When the reaction cyclo[CH2CHCHCHCHCH]* → C6H6* + H* on Si-terminated C54-TiSi2(111) is calculated with harmonic transition-state theory on r2SCAN+rVV10//rev-vdW-DF2 (remark: the same calculation in rev-vdW-DF2 missed its lab check on barriers), the log10 k_fwd (s⁻¹) at 200 °C is 8.9, the log10 k_fwd (s⁻¹) at 300 °C is 9.7, the log10 k_fwd (s⁻¹) at 400 °C is 10.3 and the common logarithm of the rate constant of the back reaction in s⁻¹ per site, at 300 °C and unit coverages is 2.9. We ran optB88-vdW//r2SCAN+rVV10 on the reaction OH* + FC6H4NH2 → C6H5FN* + H2O on amorphous HfO2 with 6.7 OH per 100 Å² of surface (cell footprint 1.19 nm²) (remark: r2SCAN+rVV10 missed its lab check on barriers; a lower path may exist; one patch of a glass that a learned potential made) and found that its activation barrier from the adsorbed state is 1.05 eV and its apparent barrier (transition state vs. separated reactants) is -0.38 eV. When an extra Cu atom in hydrogenated amorphous silicon nitride (SiN:H) with 20% H (Fermi level at mid-gap) is calculated with PBEsol on r2SCAN geometries (remark: not checked against measurements; the glass is a bond-switching model; the guest binds to a flaw of the glass in some cells), the energetically favored charge state is 1 e. We ran rev-vdW-DF2 on gaseous Ta(dmamp)2(NtBu)Cl (from the crystal with space group P21/c, 4 formula units per primitive cell) and found that its dipole moment is 3.99 D, its Ta-Cl bond length (avg.) is 2.419 angstrom, its Ta-N bond length (avg.) is 2.290 angstrom and its Ta-O bond length (avg.) is 1.958 angstrom. We ran HSE on a substitutional Cu impurity at the Ti site (CuTi) in rutile titanium(IV) oxide (charge 0, spin 3/2, about C1 symmetry, nucleus: Cu with 6 O at 1.96 to 1.99 Å, part of the defect and with the most spin) (remark: transition-metal guests' couplings missed their lab check; a lower, rearranged state exists; much of the isotropic part may be the PAW potential's error; the orbital term is left out, and may be large) and found that its ⁶³Cu A-tensor eigenvalue with the smallest absolute value is -187 MHz, its principal copper-63 hyperfine component of intermediate magnitude is -194 MHz, its largest-magnitude principal value of the ⁶³Cu hyperfine tensor is -221 MHz and its core-polarization contribution to the isotropic hyperfine coupling constant of ⁶³Cu is -112 MHz. We ran RPBE ΔSCF on r2SCAN+rVV10 geometries on a C atom (in C6H6N; bonded to H and 2 C, and to W of the surface; C-C 1.46 to 1.47 Å, C-surface W 2.18 Å; one of 3 alike) of the adsorbed product of the step aniline → NHPh* + H* (aniline dissociates at a bond to H) on W(110) (clean surface) (surface coverage 0.88 nm⁻²) (remark: not checked against measurements; the product may have lower forms) and found that its C 1s XPS chemical shift, vacuum-referenced by adding the adsorbate-free surface's work function, with respect to C bound to H and 2 C in gas-phase aniline (1.39 and 1.40 Å from its heavy neighbours) is -1.13 eV. When a Ga atom (bonded to 5 O; 2.44 Å from the defect) at interstitial H (charge +1; as a hydroxyl; nearest metals Zn at 2.4 Å, Zn at 2.4 Å, Zn at 2.4 Å, Ga at 2.4 Å and In at 2.7 Å) in low-density a-InGaZnO4 model with ρ = 5.53 g·cm⁻³ is calculated with HSE06 on r2SCAN geometries (remark: such values missed their lab check; a learned potential made the glass), the C_Q (e²qQ/h) of ⁷¹Ga is 19.3 MHz. We ran GGA-PBEsol on a substitutional H impurity at the O site (HO) in α-aluminum(III) oxide (R-3c) (charge state -1, H relaxed off-center, resembling an interstitial–vacancy pair) and found that its on-site IFC of H (softest axis) is 3.9 eV/Å², its intermediate principal on-site spring constant k_mid of hydrogen is 5.7 eV/Å² and its largest eigenvalue of the on-site force-constant matrix of H is 14.9 eV/Å². When one H2O molecule in Si22C22O33H66 supercell representing low-k OSG (SiCOH) with one terminal methyl per Si (at the bottleneck of one simulation cell, centered 1.41 Å from the nearest atom of the unperturbed glass, shortest guest–host contact H···O 2.10 Å) is calculated with r2SCAN on r2SCAN+rVV10 geometries (remark: not checked against measurements; the glass is a bond-switching model), the bottleneck energy of the easiest permeation path through the glass, relative to the permeant in vacuum is 0.21 eV and the energy barrier for diffusion along the easiest path through the glass (highest point minus lowest-energy site) is 0.52 eV. When a Ga dangling bond (backed by three N) near the interface of Si3N4 on the polar faces of Al0.25Ga0.75N (0.6 Å into the Al0.25Ga0.75N from interface 1, the metal face, (0001), of Al0.25Ga0.75N against Si3N4, total charge 0, reaction: Ga• + H2 → Ga-H + H) is calculated with HISS (remark: one path at one site in one model; the released atom ends up bonded, not free; an end point may not be fully relaxed; the path dips below its start; not checked against measurements), the energy difference between final and initial states, E_f − E_i is 0.27 eV. We ran DFT-LDA on ZrO2 in the tetragonal P42/nmc structure with Gd replacing 6.25% of the cations, charge-balanced by vacancies on 1.56% of the O sites (Zr30Gd2O63 SQS supercell, one configuration, matched to the polar phase's (001) plane at +2% biaxial strain, own lowest-energy orientation) (remark: the same calculation in r2SCAN+rVV10 missed its lab check; the tetragonal cell is distorted, and is tetragonal only on average; functionals disagree widely) and found that its mean static k value at fixed strain is 52.0, its static relative permittivity perpendicular to the film plane, strain held fixed, 4-fold axis lying in the plane is 38.4, its ε_min^S (static, smallest principal value) is 19.6, its intermediate principal clamped static permittivity ε^S is 31.7 and its highest principal static relative permittivity at constant strain is 104.6. When the gas-phase reaction SbMe2(hmds) → SbMe2 + hmds (hmds: bis(trimethylsilyl)amido) is calculated with PBE0-D3(BJ), the length of the Sb-N bond to the dissociating ligand before dissociation is 2.059 angstrom, the total Mayer-Wiberg bond order to the leaving ligand is 0.82, the relaxed force constant of the dissociating bond is 247 N/m, the q_Bader(leaving ligand) in the reactant is -0.56 e and the electronic dissociation energy with fragments kept at their geometries in the reactant is 306 kJ/mol. When a substitutional Ba impurity at the In site (BaIn) in cubic indium monoarsenide (F-43m) is calculated with r2SCAN+rVV10 with HSE06 band edges (remark: this method missed its lab check), the highest stable charge q is 1 e and the q_min (lowest stable charge state) is 0.00 e. When Al-doped rutile TiO2 with 2 Al replacing Ti and 1 O vacancy per 8 formula units (lowest-energy configuration found, (110) film strained 50% of the way to the MoO2 lattice, space group Cm, ideal rutile axes with a ≤ b) is calculated with GGA-PBEsol (remark: the same calculation in PBEsol on the r2SCAN+rVV10 structure missed its lab check), the electronic dielectric constant along a is 5.47, the bb component of the electronic dielectric tensor is 5.47 and the ε^∞_cc is 6.54. We ran r2SCAN+rVV10 on the reaction HfCp(NMe2)3 → Hf(C5H5)(NMe2)2* + NMe2* (with further changes of bonds; HfCp(NMe2)3 = (cyclopentadienyl)tris(dimethylamido)hafnium) on Cu2O(100) model of the Cu native oxide, with 5.6 bridging OH sites per nm² (cell footprint 1.43 nm²) (remark: not checked against measurements; other bonds change too) and found that its energy change of reaction from isolated reactants to adsorbed products is -2.04 eV. We ran r²SCAN on interstitial N in HfZrO4 (Pc) (polar orthorhombic phase, Hf and Zr in alternate (001) planes, charge 0, at a 3-fold site of O, C1 symmetry, local vibrational mode: the only one, mainly a stretch of O-N) and found that its fraction of the mode's kinetic energy localized on the defect's N atom is 0.57 and its fractional contribution to the kinetic energy of the mode from one oxygen atom located 1.35 Å from the defect nitrogen is 0.42. We ran CCSD(T)//PBE0-D3(BJ) on the gas-phase reaction IrHF4 → IrF3 + HF (remark: not checked against measurements; spin-orbit coupling is treated only roughly; a ground state's spin is unsure) and found that its ΔH‡_298K for a single step is 62.0 kJ/mol. When the reaction Si-C + NH3 → Si-NH2 + H-C of one molecule with one Si-C bond in hydrogenated a-SiCN containing 39 atom % H (Si36N22C28H54 supercell) (mean of representative bonds, n = 3) is calculated with rev-vdW-DF2 on r2SCAN+rVV10 geometries (remark: the same calculation in r2SCAN+rVV10 missed its lab check on reaction energies; the glass is a bond-switching model), the overall reaction energy from the free gas molecule and guest-free glass to the product (negative if downhill) is 1.53 eV. When SiCl4 adsorbed on GaN(0001), with H on three in four of the top Ga atoms (coverage 0.95 per nm², reacted: split into SiH2Cl2 (with H2 from the surface, on Ga) and 2 × Cl (on Ga), 2 Si-Cl bonds opened) is calculated with rev-vdW-DF2//r2SCAN+rVV10 (remark: not checked against measurements; the slab has an unscreened polarization field; other products may be lower), the ΔE_ads, reactive, from the gas phase (exothermic < 0) is -1.32 eV. We ran LAK on r2SCAN geometries on an In atom (bonded to 5 O; 3.22 Å from the defect) at interstitial H (charge -1; as H on metal; nearest metals Zn at 1.6 Å, Zn at 2.0 Å, Ga at 2.5 Å, In at 3.2 Å and In at 3.2 Å) in amorphous In-Ga-Zn oxide (In:Ga:Zn = 4:2:3) (remark: such values missed their lab check, which had only other elements; a learned potential made the glass; usually not the lowest form at this charge) and found that its ¹¹⁵In C_Q is -133 MHz. We ran r2SCAN-D4//ωB97X-D3(BJ) on the gas-phase dissociative ionization e⁻ + Si(SiCl3)Cl → SiCl + SiCl3⁺ + 2 e⁻ (remark: not checked against measurements) and found that its thermochemical threshold E_th(0 K) is 10.32 eV. When the reaction P-O + NH3 → P-NH2 + H-O of one molecule with one P-O bond in P-doped amorphous SiO2 (PSG) with eight Si atoms for every P atom (simulation cell Si32P4O74) (P–O scission at a site chosen as representative, 1.56 Å bond, target P bound to 4 O, leaving-group O shared by 1 P and 1 Si with a bridging angle of 143°) is calculated with r2SCAN on r2SCAN+rVV10 geometries (remark: not checked against measurements; the glass is a bond-switching model; other bonds change too), the relative energy ΔE of the reactant complex (free gas + empty glass = 0) is -0.36 eV. We ran ωB97M-V/SMD//B3LYP-D4 with no outer waters on the [Ru(NH3)6]²⁺ complex in water (octahedral structure, 2S + 1 = 1) and found that its lowest Wiberg bond order from Ru to ammonia is 0.35 and its highest Wiberg bond order from Ru to ammonia is 0.36. We ran r2SCAN ΔSCF on HSE06 geometries on a Si atom (bonded to 4 O at 1.59 to 1.83 Å; 3.2 Å from the defect's centre; 3.9 Å into the amorphous SiO2 from the interface at the Ga face (0001) of GaN) at an O vacancy (charge +2; 3.6 Å into the amorphous SiO2 from the interface at the Ga face (0001) of GaN) in a stack of SiO2/GaN (polar faces) (remark: atoms' shifts narrowly missed their lab check; one small model of the interface; atoms move off their sites; the frozen core made Si's shifts 12% too large in test molecules) and found that its Si 2p binding energy shift relative to the average inside the defect-free amorphous SiO2 is 2.06 eV.